Computed values

titanium disilicide (TiSi2) (#63), Pt substituting for Ti in an off-center position by DFT (r2SCAN) (remark: not checked against measurements) → relative formation energy of Pt (most stable site = 0) under extreme Ti-rich conditions, at which a native defect forms at no energy cost 3.84 eV, relative formation energy of Pt (most stable site = 0) under extreme Si-rich conditions, at which a native defect forms at no energy cost 0.19 eV, E_f − E_f,min for Pt sites at mid-range chemical potentials 2.01 eV